DFT results

According to SOGGA, the (10-11) surface of Pd2CuSn4 [R-3m] (11.0 Å film) has a work function φ of 4.3 eV.
According to vdW-DF3-opt2, the (11-20) surface of Cu2 Hf1 [No. 191] (10.6 Å thick) has a work function φ of 4.5 eV.
According to r²SCAN+rVV10, the (11-20) surface of CoCu3Al6 [P3m1] (4.1 Å film) has a work function φ of 4.7 eV.
According to r²SCAN, a (101) surface slab of Al5 Cu2 (≈8 Å thick, Cu → Co substitution at the outermost Cu sites) (remark: doubtful) has a work function φ of 4.2 eV.
According to GGA-PBEsol, the (11-20) surface of Co4 Rh3 [No. 166] (3.9 Å thick) has a work function φ of 4.4 eV.
At the HSE06+D3(BJ) level, a 2D sheet of Sn1 Te2 [No. 166] (1 ML) shows a work function φ of 5.1 eV.
At the r²SCAN level, the (010) surface of Mo1 V1 [No. 59] (13.0 Å thick) shows a work function φ of 4.7 eV.
At the r²SCAN level, the (110) surface of Ca2AuGa [Fm-3m] (10.2 Å film) shows a work function φ of 3.2 eV.
According to r²SCAN, the (100) surface of Ge2 Nd1 Ru2 [No. 139] (8.4 Å thick) has a work function φ of 4.3 eV.
According to rMS-RPBEl, the (010) surface of Ag2 Ga1 In1 Sr1 [No. 44] (8.9 Å thick) has a work function φ of 3.3 eV.
At the r²SCAN level, the (11-20) surface of Ba1 Rh2 Sb1 [No. 166] (9.0 Å thick) shows a work function φ of 3.3 eV.
According to r²SCAN, a (100) surface slab of Ga3 In1 (~8 Å slab cut parallel to the {110} planes of the tetragonal parent structure) has a work function φ of 4.3 eV.
According to HSE, the (10-10) surface of As1 Bi2 Te1 [No. 166] (3.9 Å thick) (remark: doubtful) has a work function φ of 4.8 eV.
According to HSE, the (11-20) surface of Au1 Co1 Sn6 [No. 148] (12.6 Å thick) has a work function φ of 4.2 eV.
According to vdW-DF3-opt2, the (10-10) surface of Al3 Rh1 Sc3 Si2 [No. 189] (22.8 Å thick) has a work function φ of 3.7 eV.
At the HSE level, a (100) surface slab of Pt1 Ti2 (≈8 Å thick, Pt → Cu substitution at the outermost Pt sites) shows a work function φ of 3.4 eV.
At the HISS+SOC level, the (110) surface of Cu2 Pd1 Pt1 [No. 225] (6.3 Å thick) shows a work function φ of 5.3 eV.
According to GGA-PBEsol, the (11-20) surface of BaNiGe2 [R-3m] (14.2 Å film) has a work function φ of 3.3 eV.
At the HSE level, the (100) surface of Sn2 Ta1 [No. 70] (5.6 Å thick) shows a work function φ of 4.6 eV.
According to GGA-PBEsol, a (100) film of BaPtGa3 (about 11 Å thick) has a work function φ of 3.6 eV.
At the r²SCAN level, the (001) surface of Ga6 Mg5 Zn1 [No. 71] (6.3 Å thick) shows a work function φ of 3.8 eV.
At the r²SCAN+rVV10 level, the (111) surface of L12 TiIr3 [No. 221] (11.1 Å thick) shows a work function φ of 5.1 eV.
At the HISS level, the (010) surface of Nb1 Sb4 V1 [No. 8] (5.4 Å thick) shows a work function φ of 4.5 eV.
At the HISS level, the (001) surface of Ca2 Ni1 [No. 63] (6.0 Å thick) shows a work function φ of 2.4 eV.
According to HSE, a (001) surface slab of Ca1 Co4 Sn6 (thickness ≈ 9 Å, indices referred to the ordered cell) (remark: doubtful: this k-mesh is coarse for a metal) has a work function φ of 4.5 eV.
According to r²SCAN+SOC, the (110) surface of V3 W5 [No. 123] (10.9 Å thick) has a work function φ of 4.9 eV.
According to r²SCAN+D3(BJ), the (100) surface of Au1 Ga1 Mg6 [No. 139] (9.8 Å thick) has a work function φ of 3.8 eV.
At the r²SCAN level, the (10-10) surface of Au1 Ni2 Pt1 Sc4 [No. 166] (5.3 Å thick) shows a work function φ of 3.4 eV.
At the LDA level, the (110) surface of Ga1 Ni4 Pt4 [No. 139] (11.1 Å thick) (remark: doubtful) shows a work function φ of 5.4 eV.
According to LDA, the (100) surface of ScZrTi2P2 [I4mm] (7.3 Å film) has a work function φ of 3.8 eV.
At the GGA-PBEsol level, the (100) surface of Co2Cu5 [Immm] (6.1 Å film) shows a work function φ of 4.6 eV.
According to WC, the (110) surface of Cu1 Y3 Zn2 [No. 123] (9.8 Å thick) has a work function φ of 2.6 eV.